Calculated properties

A Cl atom (bonded to 3 Ta of the surface; one of 2 alike) of the adsorbed product of the step SiH2Cl* → SiH2* + Cl* (earlier: SiH2Cl2 dissociates at its bond to Cl) on bare Ta(110) slab (surface coverage 0.81 nm⁻²) was studied in r²SCAN+rVV10 (remark: the product may have lower forms), where its shortest Cl–Ta bond length to the surface equals 2.54 Å, its d<sub>max</sub>(Cl–Ta_surf) equals 2.62 Å and its height h above the top non-H atom of the adsorbate-free slab equals 1.9 Å.